r²SCAN+rVV10 predicts that silicon (111), monolayer chlorine-terminated (one Cl per top Si atom), after 7.8 Cl per nm² are replaced by fluorine (surface unit cell of 1.15 nm²) has a Q_Bader (mean) of added F bound to 1 Si of -0.86 e and a mean length of the F-Si bonds formed by added F with Si coordination number 1 of 1.602 Å.
r²SCAN+rVV10 predicts that initially clean m-HfO2(-111) with an adsorbed HF density of 3.1 × 10¹⁴ cm⁻² (surface unit cell of 1.31 nm²) (remark: a rebuilt layer, which a real surface needn't reach) has a Q_Bader (mean) of added F bound to 1 Hf of -0.75 e and a mean length of the F-Hf bonds formed by added F with Hf coordination number 1 of 1.965 Å.